Calculated properties

PBEsol predicts that the band of the Si-O stretch of OH bonded to Hf and Si (one mode per cell) at the reacting site after the step O-HfCl3* + MeNH2 → O-HfCl2(NHMe)* + HCl (earlier: HfCl4 binds at O-H and loses Cl as HCl) on low-cristobalite SiO<sub>2</sub>(101) (single-silanol coverage: 4.9 nm⁻²) (lateral cell size 1.6 nm²) (remark: another conformer than in r2SCAN+rVV10; the product may have lower forms) has a mean length of the stretching bonds of 1.680 Å.